Calculated properties

DFT-r2SCAN predicts that orthorhombic ZrCrSi (Pnma) has a phonon cutoff frequency of 377 cm-1, a mean vibrational frequency of 231 cm-1, a Debye temperature from the first moment of the phonon density of states of 443 K, a widest phononic band gap of 48 cm-1, a ZPE of 43.0 meV per atom and a specific isochoric heat capacity c_v at T = 298 K of 0.390 J g⁻¹ K⁻¹.

DFT-r2SCAN gives Ba5Nb4O15 (P-3m1) (at 300 K) a median mean free path Λ of thermal energy carriers of 22 nm, a median velocity of the phonons responsible for heat conduction of 2.6 km s⁻¹ and a median phonon lifetime (heat-carrying modes) of 6.9 ps.

DFT-r2SCAN gives CdBeTe2 (Cm) (remark: signs depend on the cell's orientation) a frequency-doubling coefficient d11 of 30.8 pm/V, a frequency-doubling coefficient d32 of -22.6 pm/V, a frequency-doubling coefficient d13 of -22.0 pm/V, a frequency-doubling coefficient d33 of 21.2 pm/V, a frequency-doubling coefficient d31 of 14.5 pm/V and a frequency-doubling coefficient d12 of -12.3 pm/V.

DFT-r2SCAN predicts that orthorhombic CaMg₂MoN₄ (Pmn2₁) has a C11 of 197 GPa, a C12 of 115 GPa, a C13 of 95.9 GPa, a C22 of 160 GPa, a C23 of 72.5 GPa and a C33 of 143 GPa.

DFT-r2SCAN predicts that SrSnTeO6 (P312) has a 1D u_rms(Sr) at 0 K of 0.041 Å, a 1D u_rms(Sn) at 0 K of 0.032 Å, a 1D u_rms(Te) at 0 K of 0.030 Å and a 1D u_rms(O) at 0 K of 0.056 Å.

DFT-r2SCAN gives the 1s core orbital of oxygen in trigonal strontium metaniobate (P3̄1m) (reference: IrO2, in space group 136) a core-electron binding energy (CEBE) measured from the VB top of 527.53 eV, a core-level shift (CLS) of -2.47 eV, an initial-state contribution to the core-level shift of -3.82 eV and a core-level shift due to final-state effects of 1.35 eV.

r2SCAN+rVV10 gives CdIn4I6 (P4/mnc) a u_rms of Cd along c at 298 K of 0.136 Å, an rms displacement of Cd perpendicular to c at 298 K of 0.171 Å, a u_rms of In along c at 298 K of 0.238 Å, an rms displacement of In perpendicular to c at 298 K of 0.215 Å, a u_rms of I along c at 298 K of 0.147 Å and an rms displacement of I perpendicular to c at 298 K of 0.147 Å.

DFT-r2SCAN gives hexagonal Ba₅Al₅Pb (P6̄m2) (remark: without LO-TO splitting) an ω_max(Γ) of 309 cm-1.

r2SCAN+SOC gives hole-type charge carriers in trigonal CsAu₃Se₂ (P3̄m1) a 300 K Seebeck coefficient when doped to 1e+18 carriers per cubic centimeter of 458 uV/K, a 300 K Seebeck coefficient when doped to 1e+19 carriers per cubic centimeter of 269 uV/K, a 300 K Seebeck coefficient when doped to 1e+20 carriers per cubic centimeter of 124 uV/K and a 300 K Seebeck coefficient when doped to 1e+21 carriers per cubic centimeter of 36 uV/K.

r2SCAN+SOC gives hole-type charge carriers in orthorhombic Ba(BF₄)F (Pmn2₁) (remark: The holes are so heavy that they may hop rather than move in bands, which the calculation assumes) a maximum PF/τ at room temperature of 8.0 ×10¹⁰ W/(m K² s), a maximum PF/τ at 600 K of 6.5 ×10¹⁰ W/(m K² s) and a maximum PF/τ at 900 K of 5.7 ×10¹⁰ W/(m K² s).

r2SCAN and r2SCAN+rVV10 predicts that orthorhombic AgAlTeS (I2₁2₁2₁) (remark: has imaginary modes) has an electronic contribution to the dielectric constant of 6.53, a refractive index of 2.56, a n_max − n_min of 0.073, a reflectance in the transparent region below the gap of 0.191, an electronic dipole polarizability of 15.6 Å³ per formula unit and a highest polar LO phonon frequency of 455 cm-1.

DFT-r2SCAN predicts that rhombohedral Sr₂MgPtO₆ (R3̄) has a 1D u_rms(Sr) at 298 K of 0.091 Å, a 1D u_rms(Mg) at 298 K of 0.071 Å, a 1D u_rms(Pt) at 298 K of 0.056 Å and a 1D u_rms(O) at 298 K of 0.103 Å.